Calculated properties

1. Mo (molybdenum) (Im-3m), pair of substitutional Al and Cl atoms on the Mo sublattice, 4.15 Å pair in a 108-site cell, parent sites 4.46 Å apart, 2 host atoms common to both first shells: RPBE on rescaled r²SCAN geometries (remark: the same calculation in r2SCAN missed its lab check on indium's pairs in Cu and Ag; may not be converged with the k-mesh) binding energy Eb (positive values indicate an attractive interaction) 0.015 eV
2. gas-phase protolysis Ta((CH3)3CN)(N(CH3)2)3 + HI → Ta((CH3)3CN)(N(CH3)2)2I + HN(CH3)2: ωB97M-V//ωB97X-D3(BJ) (remark: this method missed its lab check on transition metals' reaction enthalpies) molar reaction enthalpy ΔrH at T = 298 K -85.7 kJ mol⁻¹, free enthalpy of reaction ΔrG at 100 °C and 1 bar -96.0 kJ mol⁻¹, free enthalpy of reaction ΔrG at 200 °C and 1 bar -98.6 kJ mol⁻¹, free enthalpy of reaction ΔrG at 300 °C and 1 bar -101.1 kJ mol⁻¹, free enthalpy of reaction ΔrG at 400 °C and 1 bar -103.3 kJ mol⁻¹
3. Rh (Fm-3m), Ge on Rh's site at the 1/2⟨110⟩ edge dislocation, Burgers vector 1/2⟨110⟩, line along ⟨112⟩, glide plane (111), one defect per 9.3 Å of line: r²SCAN on PBEsol geometries (remark: this method missed its lab check in other metals) defect–dislocation binding energy, positive for attraction 0.43 eV
4. reaction Si3H8* → SiH3SiH2* + SiH3* on Si-terminated CoSi2(111) precovered with 3.6 CO per nm², 1.12 nm² surface supercell: harmonic transition-state theory on optB88-vdW//rev-vdW-DF2 (remark: the same calculation in rev-vdW-DF2 missed its lab check on clean surfaces' barriers) log₁₀ of the forward rate constant kf (s⁻¹) at 200 °C 1.2, log₁₀ of the forward rate constant kf (s⁻¹) at 300 °C 3.0, log₁₀ of the forward rate constant kf (s⁻¹) at 400 °C 4.2, log10 of the probability of reaction per impinging gas molecule at 300 °C, provided the layer does not block it -8.4
5. reaction 2 Ni(iPr-amd)2(g) + SiCl4(g) + 8 H2(g) → Ni2Si(s) + 4 CH3CH(CH3)NCHCH3(g) + 4 CH3CHCH2(g) + 4 HCl(g) + 4 NH3(g), iPr-amd: N,N'-diisopropylacetamidinate: r²SCAN+rVV10//rev-vdW-DF2 (remark: this method missed its lab check, putting depositions too far uphill) reaction energy from total electronic energies 1.03 eV, Gibbs reaction energy at 200 °C, all gases at 1 bar each -3.96 eV, Gibbs reaction energy at 300 °C, all gases at 1 bar each -5.09 eV, Gibbs reaction energy at 400 °C, all gases at 1 bar each -6.18 eV
6. 4-atom manganese nucleus on the clean TaC(100) surface, no reaction with the surface: r²SCAN+rVV10 (remark: this method missed its lab check) E(heaped or upright) − E(flat-lying) 1.81 eV
7. Ta2AlC (P6_3/mmc), vacancy-assisted Cd migration, replacing aluminum, with an aluminum-site vacancy as its partner: optB86b-vdW on r²SCAN geometries (remark: the same calculation in r2SCAN missed its lab check; diffusion in real samples may be far faster) equilibrium-vacancy diffusion activation energy with μ_Al set to bulk Al 3.62 eV
8. wurtzite gallium nitride (P6_3mc), As_N–F_N, charge +1, spin 1/2, about C1 symmetry, nucleus: As with 4 Ga at 2.27 to 2.31 Å, part of the defect, 2.28 Å from the atom with the most spin: hybrid DFT (HSE06) (remark: this charge is never the stable one) ⁷⁵As NQCC 40.4 MHz, η_EFG 0.13, spin-up minus spin-down electron count in the atom's Voronoi cell 0.026 electrons, PAW-sphere s spin population of the atom 0.002 electrons, l = 1 component of the spin population in the atom's PAW sphere 0.013 electrons, d-projected spin magnetization within the atom's PAW sphere 0.001 electrons
9. hydroxylated anatase TiO2(001), with 4.7 terminal OH per nm², Si atom (in C4H12NSi; bonded to 2 H and N, and to O of the surface) of the adsorbed product of the step O-H* + SiH2(NEt2)2 → O-SiH2(NEt2)* + HNEt2, coverage 0.78 per nm²: HSE06 ΔSCF on r²SCAN+rVV10 geometries (remark: its lab check passed, but had no case like this; the real surface's full reconstruction is left out; the product may have lower forms) Si 2p3/2 core-level binding energy (CLBE, from the surface's pre-adsorption vacuum level, aligned to one measured peak) 106.37 eV
10. 4H-silicon carbide (P6_3mc), Ga_Si–Ti_Si, 4H polytype, charge 0, spin 1/2, on the hexagonal site of Si and the quasi-cubic site of Si, about Cs symmetry, nucleus: Si with 4 C at 1.85 to 1.90 Å, 1.85 Å from the atom with the most spin, mean of 2 alike: PBEsol on HSE06 geometries (remark: probably depends on the cell's size) spin-up minus spin-down electron count in the atom's Voronoi cell 0.003 electrons
11. decomposition of SiHCl3* to SiHCl2* + Cl* over silicon-terminated NiSi2(111) with preadsorbed nickel (15.6 atoms/nm²), 1.15 nm² surface supercell: harmonic transition-state theory on r²SCAN+rVV10//rev-vdW-DF2 (remark: the same calculation in rev-vdW-DF2 missed its lab check on clean surfaces' barriers; may be too fast, as any rise to the separated fragments isn't counted; a reactant or product has no intact minimum) log10 of the backward rate constant in site⁻¹ s⁻¹ at 300 °C and unit coverages 5.1
12. single Mg adatom at a square-microfacet (A-type) step on the Re(0001) surface: RPBE (remark: the same calculation in r2SCAN+rVV10 missed its lab check on metal adatoms) adsorption energy at the base of the step, with respect to an isolated atom (negative means binding) -2.275 eV